DFT results

Pb₄SnS₅(010) (space group C2/m), 6.2 Å film
functional: SevenNet-l3i5 (machine-learned potential)
surface energy: 0.43 J/m2

Ta4Cr, (100) film, about 7 Å thick ({210} on the underlying cubic axes), with Nb for the outermost Ta
functional: SCAN+rVV10
work function: 3.96 eV

Hf2VPd9 (space group P4/mmm), neutral V-on-Pd antisite (site 1 of 4), 24-atom cell
functional: r2SCAN
density of states within about 0.4 eV of the Fermi level: 0.409 states/eV per atom
spin polarisation near the Fermi level: 41.29 %
largest spin moment on one atom: 2.378 μB

GeTiTe₃, point defect Te_Ti⁰ in a sheet, 30-atom cell, from the pure elements
functional: SevenNet-l3i5 (machine-learned potential)
formation energy: 2.06 eV